- TiRh, (001) thin film, film thickness ~8 Å: DFT (PBEsol) calculated electronic band gap 0.00 eV
- Mn2Pd4SnSb (space group R-3m), Pb substituting for Sb, 1 in 4: r²SCAN+rVV10 substitutional energy 0.50 eV
- NaCoF3 (space group Cmcm), Cl substituting for F (site 1 of 2), 1 in 18: hybrid DFT (HSE06) (remark: doubtful) calculated largest gap near EF 4.597 eV, calculated electronic gap between occupied and empty levels 4.597 eV
- CaMgGa2(110) surface (space group Fm-3m), thickness t = 4.9 Å: MS2 (remark: doubtful) work function 3.07 eV
- CuAuO2(10-10) surface (space group P63/mmc), thickness t = 10.3 Å: HISS net magnetic moment μ 0.04 μ_B/atom
- černýite (Cu2CdSnS4), Mo on the Sn site, site fraction 1/5: DFT (PBEsol) substitutional energy 0.76 eV
- Co2AuSe4 (space group I41/amd), Te on the Se site, site fraction 1/16: DFT (r2SCAN) electronic density of states near the Fermi level (within about 0.4 eV) 0.401 states/eV per atom
- CrSeBr (space group P3m1), neutral Cr vacancy, 27-atom cell, from the pure elements: DFT (r2SCAN) (remark: doubtful: it includes the strain energy of another functional's geometry) ΔEf 3.60 eV
- LaZrGe (space group P4/nmm), neutral La vacancy defect, 24-atom cell, chemical potentials of the pure elements: DFT (r2SCAN) ΔEf 2.91 eV
- Mg2ZrRh (space group C2/m), neutral Zr vacancy defect, 32-atom cell, chemical potentials of the pure elements: DFT (r2SCAN) ΔEf 2.26 eV
- MgSeO4(100) surface (space group I-4), thickness t = 8.1 Å: DFT (PBEsol) ionization potential 8.72 eV
- Sr3SiO5 (space group P4/ncc), H on the O site (5-fold site), site fraction 1/20: r²SCAN+D3(BJ)-ATM total magnetization of the cell 1 μ_B, maximum spin magnetic moment on a single atom 0.064 μ_B